Calculated properties

Crystal	System	Method	Remark	Result
the 180° domain wall on (010) in polar orthorhombic (Pca21) ZrO2	with the tetragonal pattern kept and the polar layers shifted by half a cell	DFT-PBEsol	not checked against measurements	wall energy 264.5 mJ/m²; barrier for the whole wall to move one step (with oxygen staying in its cation tetrahedron) 51.6 mJ/m²; change in polarization across the wall (with oxygen staying in its cation tetrahedron) 108.8 μC/cm²
180° ferroelectric domain wall parallel to (010) in the polar orthorhombic (Pca2_1) phase of Hf<sub>0.5</sub>Zr<sub>0.5</sub>O<sub>2</sub>	with the tetragonal pattern kept and the polar layers shifted by half a cell, cations ordered in planes that alternate along c, at +2% biaxial strain across the polar axis	DFT-r2SCAN	not checked against measurements	wall energy 222.1 mJ/m²; barrier for the whole wall to move one step (with oxygen staying in its cation tetrahedron) 13.6 mJ/m²; change in polarization across the wall (with oxygen staying in its cation tetrahedron) 86.3 μC/cm²
180° ferroelectric domain wall parallel to (110) in the polar orthorhombic (Pca2_1) phase of HfO<sub>2</sub>	a twin that exchanges a and b, by the operation (b,-a,-c)	r²SCAN+rVV10	not checked against measurements; the cell's two walls differ	wall energy 572.3 mJ/m²; barrier for the whole wall to move one step (with oxygen staying in its cation tetrahedron) 132.1 mJ/m²; field that removes the barrier for the whole wall to move at 0 K (with oxygen staying in its cation tetrahedron) 13 MV/cm
180° domain wall on the (31-40) plane in wurtzite GaN	IDB* structure, kink-kink separation 3.5 cells, kink-mediated wall motion using the existing kinks, ε<sub>biax</sub> = -2% (⊥ polar axis)	HSE06 on r²SCAN+rVV10 geometries	not checked against measurements	wall energy 387.3 mJ/m²; barrier for the whole wall to move one step 180.0 mJ/m²
180° domain wall on the (21-30) plane in wurtzite AlN	IDB* structure, kink-kink separation 2.5 cells, kink-mediated wall motion using the existing kinks, ε<sub>biax</sub> = +5% (⊥ polar axis)	r²SCAN+rVV10	not checked against measurements	wall energy 221.8 mJ/m²; barrier for the whole wall to move one step 112.1 mJ/m²; field that removes the barrier for the whole wall to move at 0 K 18 MV/cm; change in polarization across the wall 222.1 μC/cm²